DFT results

We ran r²SCAN+rVV10 on NaCl-type holmium monotelluride and found that its shear modulus is 26.2 GPa, its Young's modulus is 70.2 GPa, its Poisson ratio is 0.34, its density is 8.65 g/cm³, its hydrostatic bulk modulus is 73.6 GPa and its universal anisotropy index is 10.
When Tl2TeO3 in P21/c is calculated with r²SCAN+rVV10, the shear modulus is 13.5 GPa, the Young's modulus is 34.4 GPa, the Poisson ratio is 0.28, the density is 8.22 g/cm³, the hydrostatic bulk modulus is 25.2 GPa and the universal anisotropy index is 1.1.
We ran r²SCAN+rVV10 on C₈H₇KO₂S in P2₁/c and found that its shear modulus is 7.2 GPa, its Young's modulus is 18.5 GPa, its Poisson ratio is 0.29, its density is 1.63 g/cm³, its hydrostatic bulk modulus is 14.6 GPa and its universal anisotropy index is 1.5.
We ran r2SCAN on Rb4U3O8(AsO4)2 in P21/m and found that its shear modulus is 24.7 GPa, its Young's modulus is 62.1 GPa, its Poisson ratio is 0.26, its density is 5.58 g/cm³, its hydrostatic bulk modulus is 39.3 GPa and its universal anisotropy index is 1.4.